DFT results

Calculations on K2SbNbO6 (space group Pm) (sheared by +1.5% between the [100] and [010] axes) with r2SCAN yield an average nearest-neighbor distance of 2.115 Å, a shortest Sb nearest-neighbour distance of 1.977 Å and a largest Sb–ligand distance in the first coordination shell of 2.004 Å. Calculations on FeMnY2O6 (space group Fm-3m) (keeping the La2MnFeO6 lattice) with PBE yield an average nearest-neighbor distance of 2.085 Å and an average distance from the Y site to its 12 nearest neighbors of 2.751 Å. With PBEsol, we obtain for TiBaO3 (space group Pm-3m) (keeping the PbTiO3 lattice) an average nearest-neighbor distance of 2.122 Å and an average distance from the Ba site to its 12 nearest neighbors of 2.772 Å. Calculations on MgZnHf2O6 (space group R3) (on the lattice of MgZnGe2O6) with PBEsol yield an average nearest-neighbor distance of 1.935 Å and an average distance from the Hf site to its 6 nearest neighbors of 2.032 Å. Calculations on MoW3O12 (space group Cm) (pressurized to 5 GPa) with r2SCAN (remark: doubtful) yield an average nearest-neighbor distance of 1.784 Å. With PBE, we obtain for PdFeB2 (space group Amm2) (keeping the FeNiB2 lattice) an average nearest-neighbor distance of 1.927 Å and an average distance from the Pd site to its 7 nearest neighbors of 2.170 Å. Calculations on HfNb2N3 (space group I4/mmm) (+2% uniaxial strain along [001], other dimensions held) with PBEsol yield an average nearest-neighbor distance of 2.194 Å, a shortest N nearest-neighbour distance of 2.188 Å and a largest N–ligand distance in the first coordination shell of 2.419 Å. With PBE, we obtain for Sr2AgGaO4 (space group P4/mmm) (+3% shear strain between [110] and [001]) an average nearest-neighbor distance of 2.145 Å, a shortest Ga nearest-neighbour distance of 1.924 Å and a largest Ga–ligand distance in the first coordination shell of 1.924 Å. With PBEsol, we obtain for a sheet of SnS2 an average nearest-neighbor distance of 2.568 Å, a vertical distance between the top and bottom atoms of 2.949 Å, an a-axis length of 3.641 Å and an average distance from the Sn site to its 6 nearest neighbors of 2.568 Å. With PBE+D3(BJ), we obtain for SbVF8 (space group C2/m) (on the lattice of SbTaF8) an average nearest-neighbor distance of 1.913 Å and an average distance from the V site to its 6 nearest neighbors of 1.902 Å. Calculations on Zr3VB4 (space group Pm) (on the lattice of Ti3VB4) with PBE yield an average nearest-neighbor distance of 2.033 Å and an average distance from the Zr site to its 7 nearest neighbors of 2.387 Å. Calculations on Mn2SSe (space group C2/m) (uniaxial [001] strain of +1.6%, laterally clamped) with PBEsol yield an average nearest-neighbor distance of 2.551 Å, a shortest S nearest-neighbour distance of 2.517 Å and a largest S–ligand distance in the first coordination shell of 2.574 Å. Calculations on Hf2GeSiO8 (space group Cmm2) (sheared by +5.4% between the [001] and [100] axes) with r2SCAN yield an average nearest-neighbor distance of 1.866 Å, a shortest O nearest-neighbour distance of 1.763 Å and a largest O–ligand distance in the first coordination shell of 2.108 Å. With PBEsol, we obtain for NiCoFe14 (space group Cmmm) ((001) biaxial strain, ε∥ = +2%, ε⊥ = 0) an average nearest-neighbor distance of 2.433 Å, a shortest Co nearest-neighbour distance of 2.421 Å and a largest Co–ligand distance in the first coordination shell of 2.473 Å. Calculations on InScY6N8 (space group C2/m) (sheared by +1.8% between the [001] and [010] axes) with PBE yield an average nearest-neighbor distance of 2.382 Å, a shortest N nearest-neighbour distance of 2.323 Å and a largest N–ligand distance in the first coordination shell of 2.466 Å. Calculations on V2CN (space group R-3m) (keeping the Ti2CN lattice) with PBE yield an average nearest-neighbor distance of 2.117 Å and an average distance from the V site to its 6 nearest neighbors of 2.147 Å. Calculations on GeHfO4 (space group F-43m) with PBEsol (remark: doubtful) yield an average nearest-neighbor distance of 1.784 Å. With PBEsol, we obtain for a 2D sheet of Pt3TeSSe4 (uniaxially strained by +1.6% along a shortest lattice vector, transverse dimensions unchanged) an average nearest-neighbor distance of 2.480 Å, a vertical distance between the top and bottom atoms of 2.894 Å, a shortest Pt nearest-neighbour distance of 2.394 Å and a largest Pt–ligand distance in the first coordination shell of 2.636 Å. With PBE, we obtain for MnZnSeS (space group P3m1) ((0001) biaxial strain, ε∥ = +1.6%, ε⊥ = 0) an average nearest-neighbor distance of 2.459 Å, a shortest Zn nearest-neighbour distance of 2.378 Å and a largest Zn–ligand distance in the first coordination shell of 2.504 Å. With PBEsol, we obtain for Al2CuIr (space group P3m1) (keeping the NiCuAl2 lattice) an average nearest-neighbor distance of 2.469 Å and an average distance from the Ir site to its 12 nearest neighbors of 2.645 Å. Calculations on NiCo3Si4 (space group R3) (keeping the Co3PtSi4 lattice) with PBEsol yield an average nearest-neighbor distance of 2.344 Å and an average distance from the Ni site to its 13 nearest neighbors of 2.581 Å. With PBEsol, we obtain for GaIn3P4 (space group Cm) (keeping the In3GaAs4 lattice) an average nearest-neighbor distance of 2.540 Å and an average distance from the P site to its 4 nearest neighbors of 2.592 Å. With PBE, we obtain for SiO2 (space group P6_222) ((11-20) biaxial strain, ε∥ = +1.6%, ε⊥ = 0) an average nearest-neighbor distance of 1.635 Å, a shortest Si nearest-neighbour distance of 1.633 Å and a largest Si–ligand distance in the first coordination shell of 1.637 Å. With PBEsol, we obtain for Hf2ZrO6 (space group C222) (keeping the GeHf2O6 lattice) an average nearest-neighbor distance of 1.895 Å and an average distance from the Zr site to its 4 nearest neighbors of 1.911 Å. With PBE, we obtain for tetragonal YOCl (space group P4/nmm) (+1.12% shear strain between [001] and [100]) an average nearest-neighbor distance of 2.524 Å, a shortest O nearest-neighbour distance of 2.250 Å and a largest O–ligand distance in the first coordination shell of 2.252 Å. Calculations on TiIrO4 (space group Cmmm) (+1.8% shear strain between [010] and [100]) with PBE yield an average nearest-neighbor distance of 1.988 Å, a shortest O nearest-neighbour distance of 1.986 Å and a largest O–ligand distance in the first coordination shell of 1.999 Å. With PBE+D3(BJ), we obtain for VTaSe4 (space group P-6m2) (+1.6% biaxial strain in the (0001) plane, other dimensions held) an average nearest-neighbor distance of 2.556 Å, a shortest Se nearest-neighbour distance of 2.516 Å and a largest Se–ligand distance in the first coordination shell of 2.596 Å. With PBEsol, we obtain for Mo3WN4 (space group P2/m) (uniaxial [010] strain of +1%, laterally clamped) an average nearest-neighbor distance of 2.164 Å, a shortest W nearest-neighbour distance of 2.159 Å and a largest W–ligand distance in the first coordination shell of 2.162 Å. With PBEsol, we obtain for TaSiC2 (space group P3m1) (sheared by +0.75% between the [11-20] and [1-100] axes) an average nearest-neighbor distance of 1.954 Å, a shortest Ta nearest-neighbour distance of 2.045 Å and a largest Ta–ligand distance in the first coordination shell of 2.161 Å. Calculations on Sn3GeO8 (space group Immm) (uniaxial [010] strain of +1.5%, laterally clamped) with PBE yield an average nearest-neighbor distance of 2.005 Å, a shortest Sn nearest-neighbour distance of 2.064 Å and a largest Sn–ligand distance in the first coordination shell of 2.113 Å. Calculations on MnFeNi2 (space group Pmmm) (+2.4% biaxial strain in the (001) plane, other dimensions held) with PBEsol (remark: not the ground state) yield an average nearest-neighbor distance of 2.447 Å, a shortest Fe nearest-neighbour distance of 2.450 Å and a largest Fe–ligand distance in the first coordination shell of 2.522 Å. With PBE, we obtain for Co2Cu2AsSb (space group P4mm) (uniaxial [110] strain of +1.5%, laterally clamped) an average nearest-neighbor distance of 2.487 Å, a shortest Cu nearest-neighbour distance of 2.538 Å and a largest Cu–ligand distance in the first coordination shell of 2.781 Å.